Tl5SbS4Cl2 (Amm2) / r²SCAN+rVV10 / mean Bader charge (Tl): 0.66 e / mean Bader charge (Sb): 1.64 e / mean Bader charge (S): -0.87 e / mean Bader charge (Cl): -0.72 e
Ba$_{2}$Pt$_{6}$InSi (C2/m, No. 12) / DFT-r2SCAN / mean Bader charge (Ba): 1.38 e / mean Bader charge (Pt): -0.79 e / mean Bader charge (In): 0.62 e / mean Bader charge (Si): 1.39 e
B2 NiGa / DFT-r2SCAN / mean Bader charge (Ni): -0.34 e / mean Bader charge (Ga): 0.34 e
Ba$_{3}$PdAu (C2/m, No. 12) / DFT-r2SCAN / mean Bader charge (Ba): 1.06 e / mean Bader charge (Pd): -1.62 e / mean Bader charge (Au): -1.57 e
LaAuZn$_{2}$Al (Imm2, No. 44) / DFT-r2SCAN / mean Bader charge (La): 1.59 e / mean Bader charge (Au): -1.86 e / mean Bader charge (Zn): -0.41 e / mean Bader charge (Al): 1.10 e
CoMnN$_{2}$ (I$\bar{4}$2d, No. 122) / DFT-r2SCAN / mean Bader charge (Co): 1.11 e / mean Bader charge (Mn): 1.50 e / mean Bader charge (N): -1.30 e
6H-BaRuO$_{3}$ / DFT-r2SCAN / mean Bader charge (Ba): 1.61 e / mean Bader charge (Ru): 1.79 e / mean Bader charge (O): -1.13 e
MnPd4Al (C2/m) / DFT-r2SCAN / mean Bader charge (Mn): 0.89 e / mean Bader charge (Pd): -0.71 e / mean Bader charge (Al): 1.96 e
Pt2TiIn (Pmmn) / DFT-r2SCAN / mean Bader charge (Pt): -1.11 e / mean Bader charge (Ti): 1.55 e / mean Bader charge (In): 0.66 e
C$_{8}$H$_{12}$O$_{4}$ (P$\bar{1}$, No. 2) / r²SCAN+rVV10 / mean Bader charge (C): 0.39 e / mean Bader charge (H): 0.14 e / mean Bader charge (O): -1.19 e
La3AlSn2 (Pnma) / DFT-r2SCAN / mean Bader charge (La): 1.25 e / mean Bader charge (Al): -0.03 e / mean Bader charge (Sn): -1.86 e
Zr$_{3}$Fe$_{8}$Co (R3m, No. 160) / DFT-r2SCAN / mean Bader charge (Zr): 1.41 e / mean Bader charge (Fe): -0.50 e / mean Bader charge (Co): -0.25 e